{"formula": "bare TiN(100) surface", "case": "tris(methylcyclopentadienyl)yttrium adsorbed on a full inhibitor layer of butanethiol (bound by BuSH → C4H9S* + ½ H2; 5.6 per nm²), less one molecule per cell,, 1.78 nm² cell, gas at 10 Pa", "xc": "transition-state theory on optB88-vdW//r2SCAN+rVV10", "remark": "not checked against measurements; its electronic state is in doubt; the reference layer relaxed to a lower form; with estimated vibrations", "log10 of the equilibrium fractional coverage by the intact molecule at 250 °C, ignoring reactions": -6.6}
{"formula": "SiOCH model surface of methylated a-SiO2 (2.8 Si-CH3/nm², 1.4 OH/nm²)", "case": "H2 adsorbed on a full inhibitor layer of butyltrihydroxysilane (bound by Si(nBu)(OH)3 → SiC4H11O3* + H*; 2.8 per nm²), 1.45 nm² cell, gas at 10 Pa", "xc": "transition-state theory on HSE06-D3(BJ)//r2SCAN+rVV10", "remark": "r2SCAN+rVV10 missed its lab check on layers' densities and losses; one patch of a glass that a learned potential made; the slab may have a lower form", "log10 of the equilibrium fractional coverage by the intact molecule at 250 °C, ignoring reactions": -7.0}
{"formula": "amorphous HfO2 surface with an OH density of 6.7 nm⁻²", "case": "(cyclopentadienyl)tris(dimethylamido)hafnium adsorbed on a full inhibitor layer of 1-hexyne (bound by BuCCH + OH* → C6H9* + H2O; 5.0 per nm²), less one molecule per cell,, 1.19 nm² cell, gas at 10 Pa", "xc": "transition-state theory on optB88-vdW//r2SCAN+rVV10", "remark": "not checked against measurements; one patch of a glass that a learned potential made; with estimated vibrations", "log10 of the equilibrium fractional coverage by the intact molecule at 250 °C, ignoring reactions": -5.1}
{"formula": "bare W(110)", "case": "bis(ethylbenzene)molybdenum adsorbed on a full inhibitor layer of aniline (bound by aniline → C6H6N* + ½ H2; 2.7 per nm²), less one molecule per cell,, 1.48 nm² cell, gas at 10 Pa", "xc": "transition-state theory on rev-vdW-DF2//r2SCAN+rVV10", "remark": "not checked against measurements; a structure isn't fully relaxed; crowded by its periodic images; with estimated vibrations", "log10 of the equilibrium fractional coverage by the intact molecule at 250 °C, ignoring reactions": -6.6}
{"formula": "clean (110) facet of Mo", "case": "MoO2Cl2 adsorbed on a full inhibitor layer of butanethiol (bound by BuSH → C4H9S* + ½ H2; 5.9 per nm²), less one molecule per cell,, 1.54 nm² cell, gas at 10 Pa", "xc": "transition-state theory on optB88-vdW//r2SCAN+rVV10", "remark": "not checked against measurements; it binds more strongly between the inhibitors; the adsorbed precursor is ionized, so this holds only at about one per cell; with estimated vibrations", "log10 of the equilibrium fractional coverage by the intact molecule at 400 °C, ignoring reactions": -6.4}
{"formula": "clean (111) facet of Cu", "case": "H2 adsorbed on a full inhibitor layer of isopropanol (bound by iPrOH → C3H7O* + ½ H2; 3.4 per nm²), 1.48 nm² cell, gas at 10 Pa", "xc": "transition-state theory on r2SCAN+rVV10", "remark": "this method missed its lab check on layers' densities and losses", "log10 of the equilibrium fractional coverage by the intact molecule at 250 °C, ignoring reactions": -8.4}
{"formula": "bare Ru(0001)", "case": "triisobutylaluminium adsorbed on a full inhibitor layer of butanethiol (bound by BuSH → C4H9S* + ½ H2; 5.7 per nm²), less one molecule per cell,, 1.57 nm² cell, gas at 10 Pa", "xc": "transition-state theory on r2SCAN+rVV10", "remark": "not checked against measurements; with estimated vibrations", "log10 of the equilibrium fractional coverage by the intact molecule at 250 °C, ignoring reactions": -8.7}
{"formula": "amorphous WO3 with 4.1 OH/nm² (model of the native oxide on W)", "case": "tricarbonyl(1,3-cyclohexadiene)ruthenium adsorbed, 1.46 nm² cell, gas at 10 Pa", "xc": "transition-state theory on r2SCAN+rVV10", "remark": "not checked against measurements; one patch of a glass that a learned potential made", "log10 of the equilibrium fractional coverage by the intact molecule at 250 °C, ignoring reactions": -7.1}